Crystal & Symmetry & System & Functional & Remark & Result \\
\hline
clean wurtzite ZnO(10$\bar{1}$0) slab & - & ordered monolayer of the phosphonic acid C11H25O3P (R-PO(OH)2 → RPO3H* + H*, R = undecyl, H* on a surface anion) & rev-vdW-DF2 & not checked against measurements; a small difference, which magnifies errors; at one density or more, a proton has passed between the heads, so the equation gives their average form & reaction energy per added molecule (on going from 2.98 to 3.98 per nm², negative if favourable) -2.9 eV \\
shorted metal-insulator-metal capacitor with WSi$_2$(110) electrodes and a wurtzite AlN(0001) dielectric & - & 8 cation planes thick, tetragonal WSi2 strained to fit the film, abrupt single-domain model, polarized from bottom to top, with one N moved from the film's outermost layer into the electrode at the bottom interface, one per 75 Å², neutral cell & r²SCAN+rVV10 & not checked against measurements; an electrode reconstructed & distance from the moved N to the nearest N (after relaxation) 2.98 Å \\
dissociation step H$_2$(a) → 2 H(a) over Rh(111) with an adlayer of 4.0 CHC per nm² & - & surface cell area 1.01 nm² & rev-vdW-DF2 & this method missed its lab check on clean surfaces' barriers; the surface itself rearranges; an adsorbed state may be short-lived; the top lies below the separated reactants or products & activation barrier from the adsorbed reactant -0.01 eV \\
polar orthorhombic hafnium dioxide & Pca2$_1$ & In dopant on a Hf site (InHf), charge -2, spin 1/2, about C1 symmetry, nucleus: O with 3 Hf at 2.08 to 2.17 Å, 2.53 Å from the atom with the most spin & DD-PBE0 on HSE06 geometries & this charge is never the stable one; the electron may be partly the host's own & isotropic ¹⁷O hyperfine coupling a -56.5 MHz; axial ¹⁷O hyperfine coupling b (A∥ = a + 2b) -4.86 MHz; net spin on the atom (in its Voronoi cell) 0.058 electrons \\